Computed values

Compound	Functional	Remark	Result
P-3m1 Cs2PtC2(11-20) on R-3c Al2O3(01-12)	r2SCAN+rVV10	-	work of separation 0.772 J m-2; shortest film–substrate distance 2.59 angstrom; interfacial dipole -2.05 eV
K2Pt(111) (Fm-3m) deposited on MoSe2(0001) (P6_3/mmc)	r2SCAN+rVV10	-	work of separation 0.315 J m-2; shortest film–substrate distance 3.20 angstrom; interfacial dipole -1.74 eV
HfSSe on In2Se3-tet	HSE06 with r2SCAN's spin-orbit shift	-	calculated band gap of In2Se3-tet 1.50 eV; calculated band gap of HfSSe 1.41 eV
P4132 Nb3Al2C(100) on Pbca HfO2(010)	r2SCAN+rVV10	this method failed a lab check: work of separation	work of separation 2.48 J m-2